Computed values

| crystal | space group | system | theory | remark | result |
|---|---|---|---|---|---|
| gas-phase dissociative electron attachment e⁻ + SiF(OMe)3 → Si(OMe)3⁻ + F | - | - | r2SCAN-D4//ωB97X-D3(BJ) | not checked against measurements | thermochemical threshold Eth(0 K) 5.65 eV |
| bixbyite indium(III) oxide | Ia-3, no. 206 | V_O defect, charge +1, spin 1/2, about C1 symmetry, nucleus: O with 4 In at 2.15 to 2.28 Å, 2.15 Å from the atom with the most spin | DD-PBE0 on HSE06 geometries | probably depends on the cell's size; the sign means little, as η is near 1 | electric quadrupole interaction constant eQV_zz/h of O-17 -1.45 MHz |
| the aqueous reaction H3PO4 + SiH2(OH)(OSiH3) → P(O)(OH)2(OSiH2OH) + SiH3(OH) | - | undissociated molecules at 1 mol/L in pure water, no explicit solvent | r2SCAN-D4/SMD//B3LYP-D4 | checked against only a few measurements | ΔG_rxn at 25 °C 11.3 kJ/mol |
| beta-silicon nitride | - | Ge_N defect, nitrogen site having 3 silicon neighbours, mean distance 1.74 Å, excess of spin-up over spin-down worth 0 μB at charge +3 and 1 μB at charge +2, charge +2 relaxed to a metastable form | HISS | it has rearranged away from the named sites; one charge is never the lowest (negative U); such values missed their lab check | PL FWHM (0 K, electron capture, initial charge +3) 0.52 eV |
| pair of neutral Ir and Hg atoms in vacuum | - | lowest-energy state found, with respect to the isolated atoms | scalar-relativistic LDA | not checked against measurements | pair interaction energy at an interatomic distance of 1 Å 344.9 eV; pair interaction energy at an interatomic distance of 1.1 Å 217.8 eV |
| clean Ru(0001) | - | bis(ethylcyclopentadienyl)ruthenium adsorbed on a full inhibitor layer of C6H6 (bound by C6H6 → C6H6*; 2.5 per nm²), less one molecule per cell,, A = 1.57 nm² per cell | rev-vdW-DF2//r2SCAN+rVV10 | not checked against measurements | molecular adsorption energy, E(surface + molecule) − E(surface) − E(molecule) -0.77 eV |
| LaNi2Si2 | I4/mmm | r2SCAN structure | LAK | - | specific Sharvin conductance, (001) plane 0.627 ×10¹⁵ S/m²; specific Sharvin conductance, (100) plane 0.623 ×10¹⁵ S/m²; specific Sharvin conductance, (110) plane 0.591 ×10¹⁵ S/m²; specific Sharvin conductance, (101) plane 0.663 ×10¹⁵ S/m²; specific Sharvin conductance, (111) plane 0.621 ×10¹⁵ S/m² |
| amorphous Al2O3 network | - | reaction Al-O + HF → Al-F + H-O of one molecule with one Al-O bond, local geometry of one bond selected for a low transition state: length 1.85 Å, Al–O–Al angles involving it 92° and 145°, 5 O nearest neighbours at the attacked Al, 3 Al at the leaving O | transition-state theory on r2SCAN+rVV10 | not checked against measurements; a learned potential made the glass; the search is unsure in glasses with a metal; the attacked bond doesn't fully break; no tunnelling or back reaction | lg k at 400 °C (rate constant k in s⁻¹, reactant molecule already beside the bond) 12.2; log10 of the reaction rate per bond in s⁻¹ at 400 °C, in equilibrium with the gas at 1 bar 8.8; lg k at 900 °C (rate constant k in s⁻¹, reactant molecule already beside the bond) 12.3; log10 of the reaction rate per bond in s⁻¹ at 900 °C, in equilibrium with the gas at 1 bar 7.3 |
| a 4-atom Al cluster on bare InP(110) | - | lowest form found, unreacted with the surface | r2SCAN+rVV10 | this method missed its lab check; may include a change of the surface itself; rests on an intact structure that is metastable against reacting with the surface; the flat form isn't level | energy gain per atom on clustering of isolated adatoms (positive if clustering is favourable) 0.48 eV; ΔE for detaching one adatom to infinite separation on the surface 1.03 eV; formation energy per atom with respect to bulk metal 0.68 eV; cluster binding energy per atom with respect to atoms in vacuum (> 0 if bound) 3.06 eV; energy required to break up into separate 2- and 2-atom clusters on the surface 1.43 eV |
| α-cristobalite SiO2(101) with single silanols (one OH per surface Si) at 4.9 per nm² | - | reaction O-TaCl4* + H2O → O-TaCl3(OH)* + HCl (co-reactant's ligand exchange; following O-H* + TaCl5 → O-TaCl4* + HCl; the grafted Ta is bonded to one O and one OH of the surface), A = 1.63 nm² per surface cell | HSE06-D3(BJ)//r2SCAN+rVV10 | not checked against measurements | adsorption energy prior to reaction, negative for binding -1.23 eV; energy of the separated products relative to the separated reactants 0.03 eV; E_rxn at the most stable site found (separated products vs. separated reactants) -0.11 eV; reaction energy ΔE, separated reactants → adsorbed products (before desorption) -0.41 eV; energy required to desorb the gaseous product 0.44 eV |
| the reaction W(CH3)6(g) + 2 SiH2I2(g) → WSi2(s) + 6 CH3(g) + 4 HI(g) | - | - | rev-vdW-DF2 | this method missed its lab check, putting depositions too far uphill | electronic energy of reaction 8.84 eV; Gibbs free energy change at 200 °C for gaseous reactants and products each at 1 bar 3.33 eV; Gibbs free energy change at 300 °C for gaseous reactants and products each at 1 bar 2.34 eV; Gibbs free energy change at 400 °C for gaseous reactants and products each at 1 bar 1.36 eV |
| pair of neutral Se and Y atoms in vacuum | - | lowest electronic state found, unrestricted calculation | scalar-relativistic CCSD(T) | unlike r2SCAN's | N↑ − N↓ at 1.4 Å separation 1; N↑ − N↓ at 1.5 Å separation 1 |
| Cu adatom on pseudomorphic 2 ML Ru/Rh(111) | - | - | transition-state theory on RPBE with PBEsol's prefactor | not checked against measurements; the added element's arrangement is assumed | hopping rate per path in the easiest direction at 25 °C 5.5e+10 s⁻¹ |
| gas-phase dissociative electron attachment e⁻ + Hmmp → CH3OCH2C(CH3)OH⁻ + CH3 | - | parent molecule: 1-methoxy-2-methyl-2-propanol | ωB97M-V//ωB97X-D3(BJ) | not checked against measurements | thermochemical threshold Eth(0 K) 3.54 eV |
| solid Sn(C6H11S)4 (C6H11S has SMILES [S-]C1CCCCC1) | - | P42/n phase, molecular solid, 2 formula units in each primitive cell | PBE0-D4//rev-vdW-DF2 | the same calculation in rev-vdW-DF2 missed its lab check on differences between like compounds; melting and decomposition are ignored; this method overstates metal-organics' vapor pressures, on average over tenfold; a very soft mode may overstate the entropy and pressure | decadic logarithm of the saturation pressure p_sat in Pa at 25 °C -5.1; decadic logarithm of the saturation pressure p_sat in Pa at 175 °C 3.9; decadic logarithm of the saturation pressure p_sat in Pa at 225 °C 5.6; decadic logarithm of the saturation pressure p_sat in Pa at 275 °C 7.0; solid–vapour equilibrium temperature at 1 Torr 408 K |
| unsupported 3-cation-layer (001) slab cleaved from ferroelectric o-HfO2 (Pca21) | - | Ps along c, 1 × (OH⁻ on the + face, H⁺ on the − face) adsorbed per cell of area 26 Å² | r2SCAN+rVV10 | not checked against measurements | average bond length of 2-fold coordinated O at the negative polar surface 2.00 Å; average Bader charge of O bonded to 2 cations at the negative polar face -1.25 e; average bond length of 3-fold coordinated O at the negative polar surface 2.15 Å; average Bader charge of O bonded to 3 cations at the negative polar face -1.34 e; average bond length of 4-fold coordinated O at the negative polar surface 2.14 Å; average Bader charge of O bonded to 4 cations at the negative polar face -1.32 e |